Calculated properties

Crystal & Symmetry & Case & Method & Theoretical direct band gap [eV] \\
\hline
ordered Cd0.5Hg0.25Mg0.25Se & Pmm2, orthorhombic & on the lattice of Cd2HgMgS4 & evGW0@r²SCAN & 1.856 \\